First-principles data

low-density a-InGaZnO₄ (ρ = 5.53 g/cm³), Ga atom (bonded to 5 O; 2.97 Å from the defect) at an O vacancy holding one H (charge -1; as H on metal; the missing O was bonded to 3 In and 1 Ga; nearest metals Ga at 1.9 Å, In at 2.6 Å, In at 2.7 Å, In at 3.1 Å and Ga at 3.2 Å) / r2SCAN (remark: such values missed their lab check; a learned potential made the glass; metals trap two of the electrons, and in HSE06 such forms are almost never as stable as charge +1; includes a lasting rearrangement of the glass) / ⁷¹Ga quadrupole coupling constant (C_Q) 24.1 MHz / quadrupolar asymmetry 0.53
In-Ga-Zn oxide (amorphous, 2:3:1 metal atomic ratio), Ga atom (bonded to 4 O; 3.59 Å from the defect) at interstitial H (charge -1; as H on metal; nearest metals Ga at 1.6 Å, In at 2.2 Å, Ga at 3.0 Å, Zn at 3.0 Å and Ga at 3.3 Å) / r2SCAN (remark: such values missed their lab check; a learned potential made the glass; usually not the lowest form at this charge; includes a lasting rearrangement of the glass) / ⁷¹Ga quadrupole coupling constant (C_Q) -7.6 MHz / quadrupolar asymmetry 0.19
In-Ga-Zn oxide (amorphous, 1:4:1 metal atomic ratio), Ga atom (bonded to 4 O; 2.93 Å from the defect) at an O vacancy (charge +2; the missing O was bonded to 1 In and 2 Ga; nearest metals Ga at 2.1 Å, Ga at 2.3 Å, Ga at 2.5 Å, In at 2.9 Å and Ga at 2.9 Å) / LAK on r2SCAN geometries (remark: such values missed their lab check; a learned potential made the glass) / ⁷¹Ga quadrupole coupling constant (C_Q) 17.7 MHz
In-Ga-Zn oxide (amorphous, 1:1:2 metal atomic ratio), Ga atom (bonded to 4 O; 3.21 Å from the defect) at an O vacancy holding one H (charge +1; as H on metal; the missing O was bonded to 1 Ga and 2 Zn; nearest metals Zn at 1.7 Å, Zn at 1.8 Å, Ga at 2.6 Å, Zn at 3.1 Å and Ga at 3.2 Å) / LAK on r2SCAN geometries (remark: such values missed their lab check; a learned potential made the glass) / ⁷¹Ga quadrupole coupling constant (C_Q) 13.8 MHz